Formula, Space group, System, Theory, Remark, Result, experiment
AgLaSeTe, "R3m, #160", -, r²SCAN+D3(BJ), doubtful: the cell's symmetry or starting geometry may have kept it from a lower structure, harmonic mean of the directional hole effective masses 0.645 m_e, -
AgLiP₂S₆, "C2, #5", (010) in-plane biaxial strain of -1%, DFT (PBE), doubtful, harmonic mean of the directional hole effective masses 0.989 m_e, -
ZrPb₃F₁₀, "Pmmm, #47", -, DFT (PBE), doubtful, harmonic mean of the directional hole effective masses 1.855 m_e, -
SnPbO₂, "P4mm, #99", +1.5% [110] uniaxial strain, r2SCAN meta-GGA, doubtful, harmonic mean of the directional hole effective masses 1.581 m_e, -
t-zirconium dioxide, -, strained +2.25% in shear between [110] and [001], DFT (PBEsol), doubtful, harmonic mean of the directional hole effective masses 1.553 m_e, -
2H-gallium(III) arsenide, -, -2.25% [112̄0] uniaxial strain, DFT-LDA, -, harmonic mean of the directional hole effective masses 0.075 m_e; strain energy 4.423 meV atom⁻¹; longitudinal stress in uniaxial tension (+) or compression (−) -2.835 GPa, unstrained GaAs (phase not stated): hole mass 0.082 m_e (4 K)
AlGa₂PAs₂, "Imm2, #44", (001) in-plane biaxial strain of +1%, DFT (PBE), -, harmonic mean of the directional hole effective masses 0.162 m_e; strain energy 1.494 meV atom⁻¹; average in-plane stress (tensile positive) 1.109 GPa, -
Rb2N2O3Se2S, Pm, -, DFT (PBE), doubtful, harmonic mean of the directional hole effective masses 2.981 m_e, -